According to an independent-particle absorption spectrum (r²SCAN, shifted to HSE06's gap), chalcopyrite AGSe (gap: HSE06, wavelength: 589, thickness: 500) has a computed absorption onset relative to the band gap of 0.15 eV, a RI at 589 nm of 2.96 and a birefringence value (Δn) at λ = 589 nm of 0.132. Measurements on AgGaSe2 (I-42d) find a refractive index of 2.8 (chalcopyrite) and a size of the birefringence of 0.0328 (ne < no). According to r²SCAN+rVV10, Ti3Cr2Ge3 (P63/mcm) has an elongation of the equilibrium crystal habit of 1, a flatness of the crystal's equilibrium form of 1.06, a Wulff area ratio A_{hkl}/A_total for the dominant form of 43 %, a weighted surface energy γ̄ (Wulff shape) of 1.855 J/m2, an energy of formation of a 5 nm nanocrystal of -0.276 eV atom⁻¹ and a sphericity Ψ of the equilibrium particle shape of 0.94.